1. ScCo in Pm-3m, (110) surface, 6.5 Å film: hybrid DFT (HSE06) (remark: doubtful) total magnetic moment per atom 0.36 μ_B/atom
2. (112̄0) TlNiGaF₆ surface in P312, trigonal, film thickness 10.4 Å: hybrid DFT (HSE06) total magnetic moment per atom 0.22 μ_B/atom
3. (112̄0) VSnO₂ surface in R3̄m, rhombohedral, film thickness 7.6 Å: HSE03 total magnetic moment per atom 0.38 μ_B/atom
4. SnTaVS₆ in Cm, monoclinic, sheet, 2-layer: DFT (LDA) total magnetic moment per atom 0.17 μ_B/atom